First-principles data

titanium dioxide (TiO₂) (space group P4₂/mnm) (rutile-type structure, in tension along [001], other stresses relaxed) was studied in DFT (r2SCAN) (remark: not checked against measurements; in r2SCAN an instability sets in before the peak), where its engineering tensile strain at the peak stress equals 35 %.